DFT results

With r2SCAN ΔSCF on r2SCAN+rVV10 geometries, we obtain for a surface Hf atom (bonded to 5 O, and to Cl of the adsorbate; 0.8 Å below the adsorbate-free surface's top heavy atom; one of 2 alike) beside intact adsorbed TiCl4 on clean monoclinic HfO₂(001) slab (coverage 0.95 per nm²) (remark: its lab check passed, but had no case like this; the surface is metastable, as it has a lower form; at best metastable, as a reacted form is lower; less sure for a transition metal in a compound) a Hf 4f7/2 BE shift from the substrate signal of -0.05 eV, a Hf 4f7/2 initial-state shift vs. the substrate line of -0.14 eV and a core-hole screening contribution to the Hf 4f7/2 BE shift relative to the substrate signal of 0.09 eV.